Crystal	Space group	System	Method	Remark	Result
tetragonal (P42/nmc) ZrO2 co-doped with La on 6.25% and Y on 6.25% of the cation sites, with compensating vacancies on 3.12% of the O sites	-	zero stress, one Zr28La2Y2O62 special quasirandom structure (SQS)	PBEsol	the same calculation in r2SCAN+rVV10 missed its lab check; the polar phase is strongly distorted	E − E_Pca2_1 -31.7 meV per formula unit
α-cristobalite SiO2(101) with 4.9 Si-H per nm²	-	reaction SiMe3(NMe2) → SiMe3* + NMe2* (opening one of the surface's Si-O bonds; SiMe3(NMe2) = (dimethylamino)trimethylsilane), 1.63 nm² cell	optB88-vdW//r2SCAN+rVV10	r2SCAN+rVV10 missed its lab check on barriers	activation energy from the adsorbed state 1.81 eV; ΔETS (vs. separated reactants) 1.23 eV
indium gallium zinc oxide (InGaZnO4)	P2/m	Ga-site Co, ordered-cation model, N↑ − N↓ equivalent to 4 μB at q = 0 and 3 μB at q = -1	r2SCAN	such energies were too low in their lab check	vertical optical ionization energy, electron to the conduction band, initial charge state -1 1.08 eV; vertical optical emission energy, defect to valence band, charge -1 before capture 0.72 eV
pristine α-Al2O3(0001)	-	surface Al atom (bonded to 3 O, and to N of the adsorbate; 0.3 Å above the adsorbate-free surface's top heavy atom) beside the adsorbed product of the step SiMe2(NMe2)2 → SiMe2(NMe2)* + NMe2*, coverage 0.73 × 10¹⁴ cm⁻²	r2SCAN ΔSCF on r2SCAN+rVV10 geometries	its lab check passed, but had no case like this; the product may have lower forms	ΔEB(Al 2p3/2) relative to the substrate line -0.49 eV; Al 2p3/2 initial-state shift vs. the substrate line -0.73 eV; final-state component of the Al 2p3/2 CLS (referenced to the substrate line) 0.24 eV
oxygen interstitial (O_i) in a-In-Ga-Zn-O with In:Ga:Zn = 2:1:3	-	at a site where it rests at charge 0 as a peroxide ion, with O bonded to Zn at 1.90 Å, Zn at 2.05 Å, and O bonded to Zn at 2.08 Å, Zn at 2.12 Å, In at 2.14 Å	HSE06	a learned potential made the glass; not checked against measurements, and a related check on crystals missed; a single hole may be bound too weakly; one site in one model	effective U of the defect -0.34 eV
the gas-phase dissociation CoCl2(PMe3)⁺ → CoCl(PMe3) + Cl⁺	-	-	ωB97M-V//ωB97X-D3(BJ)	not checked against measurements	dissociation energy (T = 0 K) 8.36 eV
GeSi3	P-4m2	Ge-site F, chemically ordered alloy	HSE06	unreliable, as a larger cell changes the relaxation energy greatly; this method missed its lab check on levels	average phonon energy for electron capture in charge state +1 37 meV
polar orthorhombic (Pca21) HfO2	-	(101) film at -2% biaxial strain, single domain, axis 1 the long one and 3 along the polarization as counted from fluorite	PBEsol	not checked against measurements	piezoelectric coefficient e33 -1.59 C/m²; piezoelectric coefficient e31 -1.42 C/m²; piezoelectric coefficient e32 -1.70 C/m²; piezoelectric coefficient e15 -0.22 C/m²; piezoelectric coefficient e24 0.67 C/m²